First-principles data

Formula; Symmetry; System; Functional; Remark; Result
TiB; Pnma; point defect Pb_Ti, with 12.5% lead; PBEsol; -; electronic DOS in a window of about ±0.4 eV centered on the Fermi energy 0.493 states/eV per atom
V₃S₅; P1; neutral point defect Vac_S (site 6 of 10), 32-atom supercell; BEEF-vdW; -; "electronic DOS in a window of about ±0.4 eV centered on the Fermi energy 0.585 states/eV per atom; near-EF spin polarization 19.64 %; total magnetization of the cell 5.638 Bohr magnetons; largest on-site spin moment 1.938 Bohr magnetons"
MnAl; P4/mmm; Hg substituting for Al, 1 in 16; HSE06; -; "electronic DOS in a window of about ±0.4 eV centered on the Fermi energy 0.411 states/eV per atom; near-EF spin polarization -44.23 %; total magnetization of the cell 54.55 Bohr magnetons; largest on-site spin moment 3.645 Bohr magnetons"
NbRh₈; I4/mmm; (001)-oriented surface, 3.8 Å thick film; r²SCAN; -; electron work function 4.9 eV
Ag₂In₃Bi; Fmm2; neutral point defect V_Bi, pure-element reservoirs, 36-atom supercell; MACE-MPA-0 (machine-learned potential); -; formation energy E_f 0.4 eV
NaBaAgSnSe4; I-4; Pb substituting for Na, 1 in 4; r2SCAN+SOC; doubtful: it includes the strain energy of another functional's geometry; energy of substitution 2.6 eV
USi₃; Pm-3m; -; r2SCAN+rVV10; -; "electronic DOS in a window of about ±0.2 eV centered on the Fermi energy 0.681 states/eV per atom; average Fermi velocity 4.645 10⁵ m/s"
WMoS3Se; C2/m; -; r2SCAN+D3(BJ); -; "a-axis lattice constant 25.77 Å; lattice constant b 3.199 Å; lattice parameter c 5.541 Å; crystallographic density Dx 6.763 g/cc; average nearest-neighbor distance 2.421 Å; β angle of the conventional unit cell 102.0 degrees"
VCo3Ga2; P4/mmm; (110) surface, 3.8 Å film; r²SCAN; doubtful; surface energy σ 1.7 J m-2
Y₂Sc₂Ge₂N; I4/mmm; -; HSE06; -; electronic DOS in a window of about ±0.2 eV centered on the Fermi energy 0.573 states/eV per atom
ScZr₂Co; Pnma; (100)-oriented surface, 15.4 Å thick film; LDA; -; electronic DOS in a window of about ±0.2 eV centered on the Fermi energy 1.274 states/eV per atom
Ti₂PtNiCu₂Al₂; P-4m2; point defect Mn_Ti, substitution level 1/8; PBEsol; -; energy of substitution 1.4 eV